Simulation summary

- α-cristobalite SiO2(101) with a single-silanol surface concentration of 4.9 × 10¹⁴ cm⁻², reaction Sn-O-H* + GaMe3 → Sn-O-GaMe2* + CH4 (next cycle's ligand exchange; following O-H* + SnCl4 → O-SnCl3* + HCl and then O-SnCl3* + H2O → O-SnCl2(OH)* + HCl and then O-SnCl2(OH)* + H2O → O-SnCl(OH)2* + HCl and then O-SnCl(OH)2* + H2O → O-Sn(OH)3* + HCl; the grafted Sn is bonded to one O and one OH of the surface), 1.63 nm² surface cell: r2SCAN+rVV10 (remark: the starting surface has a lower form; charges from the smooth valence density) Bader partial charge q of the O reaction center in the transition state -1.19 e, Bader partial charge q of the H reaction center in the transition state 0.44 e, Bader partial charge q of the Ga reaction center in the transition state 1.40 e, Bader partial charge q of the C reaction center in the transition state -0.46 e